First-principles data

At the SevenNet-0 (machine-learned potential) level, Co1 Mo2 Ru3 (P6̄m2) (remark: without LO-TO splitting) shows a top zone-centre optical mode of 324 cm-1. At the PET-OMat-S (machine-learned potential) level, Ag1 Fe1 Ni3 (Cmcm) (remark: without LO-TO splitting) shows a top zone-centre optical mode of 254 cm-1. At the r²SCAN level, Mn1 Pt6 Ta1 (P4/mmm) (remark: without LO-TO splitting) shows a top zone-centre optical mode of 196 cm-1. According to PET-OMAD-S+D3(BJ) (machine-learned potential), Al1 P1 S1 Si1 (P3m1) (remark: without LO-TO splitting) has a top zone-centre optical mode of 518 cm-1. According to HSE06, Al1 Ca1 Co2 Y1 (Imm2) (remark: doubtful: it relaxed to a cell whose proportions differ from the given one's by over 8%; without LO-TO splitting) has a top zone-centre optical mode of 347 cm-1. According to PET-OMat-S (machine-learned potential), Rb3NaS2 (P-4m2) (remark: without LO-TO splitting) has a top zone-centre optical mode of 178 cm-1. At the PET-OMat-S (machine-learned potential) level, Li6 Lu1 Se8 (Fm3̄m) (remark: without LO-TO splitting) shows a top zone-centre optical mode of 408 cm-1. According to PET-OMAD-S (machine-learned potential), Ag4 Ge1 (P4/nbm) (remark: without LO-TO splitting) has a top zone-centre optical mode of 198 cm-1. At the r2SCAN+D3(BJ) level, C₂₈H₂₀N₂O₂S₂ (P2₁/c) (remark: without LO-TO splitting) shows a top zone-centre optical mode of 3231 cm-1. According to SevenNet-l3i5 (machine-learned potential), In3Ga4P4As3 (R3m) (remark: without LO-TO splitting) has a top zone-centre optical mode of 341 cm-1. According to PBEsol, Ag6 Au3 In2 (C2/m) (remark: without LO-TO splitting) has a top zone-centre optical mode of 157 cm-1. At the PET-OMat-S (machine-learned potential) level, Co1 Fe2 Ni3 (Amm2) (remark: without LO-TO splitting) shows a top zone-centre optical mode of 282 cm-1. According to PET-OMAD-S+D3(BJ) (machine-learned potential), C₂₈H₁₆S₂ (P2₁/c) (remark: without LO-TO splitting) has a top zone-centre optical mode of 3136 cm-1. At the MACE-MPA-0 (machine-learned potential) level, BaAg2Al (Cmcm) (remark: without LO-TO splitting) shows a top zone-centre optical mode of 253 cm-1. At the vdW-DF3-opt2 level, AlMo3 (Fm-3m) (remark: without LO-TO splitting) shows a top zone-centre optical mode of 326 cm-1. At the PBEsol level, As1 Mn1 W1 (P4/nmm) (remark: not the ground state; without LO-TO splitting) shows a top zone-centre optical mode of 262 cm-1.